At the r²SCAN level, Ge<sub>2</sub>Rh<sub>2</sub>Y (I4/mmm, #139) shows a colour CIELAB (L*) of 75, a colour CIELAB (a*) of 2, a colour CIELAB (b*) of 6 and a colour CIELAB (C*) of 6.
According to r²SCAN, Ag<sub>2</sub>AlSr (P6<sub>3</sub>/mmc, #194) has a colour CIELAB (L*) of 81, a colour CIELAB (a*) of -1, a colour CIELAB (b*) of -1 and a colour CIELAB (C*) of 2.
According to r²SCAN, Zr4Co3Al16 (P4/mmm) has a colour CIELAB (L*) of 76, a colour CIELAB (a*) of 2, a colour CIELAB (b*) of 2 and a colour CIELAB (C*) of 3.
According to r²SCAN, Ni<sub>3</sub>ScZn<sub>2</sub> (P6/mmm, #191) has a colour CIELAB (L*) of 80, a colour CIELAB (a*) of 7, a colour CIELAB (b*) of 5 and a colour CIELAB (C*) of 9.
According to r²SCAN, Y5Ni2Si (I4/mcm) has a colour CIELAB (L*) of 78, a colour CIELAB (a*) of 1, a colour CIELAB (b*) of 6 and a colour CIELAB (C*) of 6.
At the r²SCAN level, Al<sub>2</sub>Hf<sub>6</sub>Ru (P-62m, #189) shows a colour CIELAB (L*) of 75, a colour CIELAB (a*) of -1, a colour CIELAB (b*) of -2 and a colour CIELAB (C*) of 2.
According to r²SCAN, AlGe<sub>2</sub>Y<sub>2</sub> (Immm, #71) has a colour CIELAB (L*) of 76, a colour CIELAB (a*) of 1, a colour CIELAB (b*) of 1 and a colour CIELAB (C*) of 1.
According to r²SCAN, Au<sub>6</sub>Zn<sub>7</sub> (R-3m, #166) has a colour CIELAB (L*) of 88, a colour CIELAB (a*) of 1, a colour CIELAB (b*) of 0.00 and a colour CIELAB (C*) of 1.
At the r²SCAN level, Co<sub>4</sub>Sn<sub>4</sub>Sr<sub>3</sub> (I-43m, #217) shows a colour CIELAB (L*) of 75, a colour CIELAB (a*) of 2, a colour CIELAB (b*) of 2 and a colour CIELAB (C*) of 3.
At the r²SCAN level, Al<sub>2</sub>In<sub>3</sub>Sr<sub>3</sub> (Cmcm, #63) shows a colour CIELAB (L*) of 80, a colour CIELAB (a*) of -2, a colour CIELAB (b*) of -2 and a colour CIELAB (C*) of 3.
At the r²SCAN level, In<sub>8</sub>Mg (I4/mmm, #139) shows a colour CIELAB (L*) of 96, a colour CIELAB (a*) of 0.00, a colour CIELAB (b*) of 0.00 and a colour CIELAB (C*) of 0.00.
At the r²SCAN level, Ba3Al3Si2 (Cmcm) shows a colour CIELAB (L*) of 71, a colour CIELAB (a*) of 1, a colour CIELAB (b*) of 1 and a colour CIELAB (C*) of 1.